{"compound": "tetragonal Ti4MnCo5", "space_group": "P4/mmm", "method": "SevenNet-0 (machine-learned potential)", "remark": "without LO-TO splitting", "highest Γ-point phonon frequency [cm⁻¹]": 225}